Calculated properties

r²SCAN+rVV10 predicts that YSe2S (space group Cmcm) has a mean Y Bader volume of 14.0 Å³, a mean Se Bader volume of 24.1 Å³ and a mean S Bader volume of 25.2 Å³.
r²SCAN+rVV10 gives Cs2KSb (space group P63/mmc) a mean Cs Bader volume of 45.1 Å³, a mean K Bader volume of 27.3 Å³ and a mean Sb Bader volume of 73.7 Å³.
r2SCAN gives Na3VOS3 (space group Cmc21) a mean Na Bader volume of 9.4 Å³, a mean V Bader volume of 9.2 Å³, a mean O Bader volume of 18.4 Å³ and a mean S Bader volume of 37.4 Å³.
r²SCAN+rVV10 gives C2H4BrN3 (space group P21/c) a mean C Bader volume of 8.5 Å³, a mean H Bader volume of 4.0 Å³, a mean N Bader volume of 13.9 Å³ and a mean Br Bader volume of 41.1 Å³.
r2SCAN predicts that YRu4Sn6 (space group I-42m) has a mean Y Bader volume of 16.9 Å³, a mean Ru Bader volume of 19.9 Å³ and a mean Sn Bader volume of 22.4 Å³.
r²SCAN+rVV10 predicts that Cs2RbGe2Cl7 (space group C2/m) has a mean Cs Bader volume of 39.1 Å³, a mean Rb Bader volume of 30.0 Å³, a mean Ge Bader volume of 16.2 Å³ and a mean Cl Bader volume of 32.9 Å³.
r2SCAN predicts that CaYPdGa (space group Amm2) has a mean Ca Bader volume of 14.6 Å³, a mean Y Bader volume of 18.4 Å³, a mean Pd Bader volume of 32.0 Å³ and a mean Ga Bader volume of 29.8 Å³.
r²SCAN+rVV10 gives TbH2Br (space group R-3m) a mean Tb Bader volume of 15.1 Å³, a mean H Bader volume of 7.6 Å³ and a mean Br Bader volume of 32.4 Å³.
r2SCAN gives Cs2LiNp3O12 (space group R-3m) a mean Cs Bader volume of 39.0 Å³, a mean Li Bader volume of 3.1 Å³, a mean Np Bader volume of 13.3 Å³ and a mean O Bader volume of 16.0 Å³.
r2SCAN gives Ni5Rh4Ir (space group C2/m) a mean Ni Bader volume of 10.4 Å³, a mean Rh Bader volume of 14.1 Å³ and a mean Ir Bader volume of 15.6 Å³.
r2SCAN gives Ca2CoRh2Ir2B4 (space group Fmmm) a mean Ca Bader volume of 12.1 Å³, a mean Co Bader volume of 13.0 Å³, a mean Rh Bader volume of 16.6 Å³, a mean Ir Bader volume of 19.0 Å³ and a mean B Bader volume of 8.7 Å³.
r2SCAN predicts that RbAg2PSeS3 (space group Cm) has a mean Rb Bader volume of 25.2 Å³, a mean Ag Bader volume of 23.1 Å³, a mean P Bader volume of 11.6 Å³, a mean Se Bader volume of 29.7 Å³ and a mean S Bader volume of 26.9 Å³.
r2SCAN predicts that Ca2Pd5Sn3 (space group Cmc21) has a mean Ca Bader volume of 13.4 Å³, a mean Pd Bader volume of 22.1 Å³ and a mean Sn Bader volume of 21.1 Å³.
r2SCAN predicts that Nb2WRh (space group P4/mmm) has a mean Nb Bader volume of 14.0 Å³, a mean W Bader volume of 18.7 Å³ and a mean Rh Bader volume of 19.1 Å³.
r2SCAN gives MgIn8Ga2 (space group Cmmm) a mean Mg Bader volume of 9.3 Å³, a mean In Bader volume of 27.8 Å³ and a mean Ga Bader volume of 20.8 Å³.
r2SCAN gives Ag4ZnAl7 (space group P-3m1) a mean Ag Bader volume of 20.3 Å³, a mean Zn Bader volume of 18.1 Å³ and a mean Al Bader volume of 13.7 Å³.
r2SCAN predicts that Y3ScAs4 (space group P2/c) has a mean Y Bader volume of 15.4 Å³, a mean Sc Bader volume of 11.7 Å³ and a mean As Bader volume of 32.9 Å³.
r²SCAN+rVV10 gives CrTi2Te6 (space group P-3m1) a mean Cr Bader volume of 11.8 Å³, a mean Ti Bader volume of 11.0 Å³ and a mean Te Bader volume of 34.6 Å³.
r2SCAN predicts that Rh4Pd5Si4 (space group I4/m) has a mean Rh Bader volume of 15.4 Å³, a mean Pd Bader volume of 15.6 Å³ and a mean Si Bader volume of 10.1 Å³.
r2SCAN gives Pd5AgAs2 (space group Immm) a mean Pd Bader volume of 16.7 Å³, a mean Ag Bader volume of 18.1 Å³ and a mean As Bader volume of 15.4 Å³.
r²SCAN+U predicts that CaMg30FeO32 (space group P4/mmm) has a mean Ca Bader volume of 9.8 Å³, a mean Mg Bader volume of 4.5 Å³, a mean Fe Bader volume of 8.9 Å³ and a mean O Bader volume of 14.2 Å³.
r2SCAN gives BaLa5Zn6 (space group Cmmm) a mean Ba Bader volume of 27.8 Å³, a mean La Bader volume of 26.3 Å³ and a mean Zn Bader volume of 28.2 Å³.
r2SCAN predicts that SrCaZnSi3 (space group Fmmm) has a mean Sr Bader volume of 18.9 Å³, a mean Ca Bader volume of 15.0 Å³, a mean Zn Bader volume of 20.9 Å³ and a mean Si Bader volume of 25.7 Å³.
r²SCAN+U gives MgVP2O7 (space group C2) a mean Mg Bader volume of 4.9 Å³, a mean V Bader volume of 11.0 Å³, a mean P Bader volume of 2.6 Å³ and a mean O Bader volume of 14.2 Å³.